Computed values

| crystal | symmetry | method | volume [Å3/atom] |
|---|---|---|---|
| ordered Cs0.5Rb0.5I | P4/mmm | r²SCAN+rVV10 | 44.2 |
| AgGa5Te8 | P-42m | r²SCAN+rVV10 | 30.7 |